First-principles data

amorphous Si2N2O with 1.7 NH2, 3.4 OH and 3.4 NH per nm², reaction BuSH → SBu* + H* (by S-H scission, opening one of the surface's Si-N bonds; BuSH = butanethiol), 1.18 nm² cell | r²SCAN+rVV10 (remark: not checked against measurements; its edge-sharing tetrahedra may be unusually reactive; one patch of a glass that a learned potential made; the slab has a lower form) | reaction energy (from the separated reactants to the adsorbed products) -0.88 eV
dissociation of adsorbed CCHCHCCHCHC into adsorbed CCHCHCCHCC and H on Rh(211) | RPBE//rev-vdW-DF2 (remark: not checked against measurements) | reaction energy (each species adsorbed separately) 0.77 eV